Within r2SCAN ΔSCF on r2SCAN+rVV10 geometries, an O atom (bonded to C, and to Zn of the surface) of intact adsorbed W(CO)6 on pristine am-InGaZnO4 surface (adsorbed at an areal density of 0.86/nm²) (remark: its lab check passed, but had no case like this; one small patch, and a learned potential made the glass; a bond of the surface opens) is found to have a core-level O 1s binding energy (from the vacuum level of the adsorbate-free surface, calibrated to one measured line) of 537.71 eV, a core-level O 1s binding-energy shift (relative to the substrate's own line) of 1.67 eV, an initial-state part of the O 1s shift (relative to the substrate's own line) of 1.16 eV and a final-state (screening) part of the O 1s shift (relative to the substrate's own line) of 0.51 eV. The band of the Ge-C stretch of CH3 bonded to Ge (mixed with the motion of the slab's own bonds; one mode per cell) at the reacting site after the step SiH3CH3(g) → SiH3* + CH3* (at the two atoms of one dimer (bare Ge and bare Ge)) on otherwise hydrogen-saturated 2×1 silicon (001) surface (2.4 nm² supercell) was studied in DFT (PBEsol) (remark: the product may have lower forms), where its harmonic wavenumber equals 562 cm-1. Within ωB97M-V/SMD//B3LYP-D4 with no outer waters, the [MoF6]²⁻ anion in water (octahedrally coordinated, triplet spin state) is found to have an intrinsic atomic orbital charge on Mo of 1.91 e, a mean intrinsic atomic orbital charge per F ligand of -0.65 e and a spin population on Mo of 1.76. Within rev-vdW-DF2, Ru(0001) with adsorbed CH3CH2CH2 (remark: this method missed its lab check) is found to have a formation energy (against CH4(g) and H2(g)) of 1.28 eV. Within CCSD(T)//ωB97X-D3(BJ), the electron-induced ion-pair dissociation of gaseous PtBr2(CO) into CO⁺ and PtBr2⁻ (remark: not checked against measurements) is found to have a thermochemical threshold energy at 0 K of 11.99 eV. The initial uptake of bis(cyclopentadienyl)ruthenium after the inhibitor butanethiol (100 Pa; a full layer wherever it stays) on bare TiN(100) vs. amorphous SiO2 (4.1 OH nm⁻²) (at 10 Pa precursor) was studied in transition-state theory on optB88-vdW//r2SCAN+rVV10 (no better than guessing on published processes) (remark: r2SCAN+rVV10 missed its lab check on sticking probabilities; first steps on ideal surfaces, not a film's selectivity; one patch of a glass that a learned potential made; the slab has a lower form; this approach missed its lab check on selectivity; uptake on TiN(100) is rough), where its log10 of the uptake rate on TiN(100) over that on SiO2 (150 °C) equals -52.9, its log10 of the uptake rate on TiN(100) over that on SiO2 (250 °C) equals -43.6 and its log10 of the uptake rate on TiN(100) over that on SiO2 (350 °C) equals -37.2. Within rev-vdW-DF2//r2SCAN+rVV10, the reaction S(surface) + 1/2 O2(g) → O(surface) + 1/2 S2(g) on monolayer MoS2 with O_S substitutions at a density of 5.7 nm⁻² (surface unit cell of 1.40 nm²) (remark: not checked against measurements) is found to have a mean reaction energy (from zero up to this coverage) of -0.43 eV. Within r2SCAN meta-GGA, interstitial H in amorphous In-Ga-Zn oxide (In:Ga:Zn = 5:1:6) (charge 0, with H bonded to Zn at 1.70 Å, In at 2.28 Å, and 2.39 Å from the nearest O) (remark: a learned potential made the glass) is found to have a Bader charge of H of -0.22 e.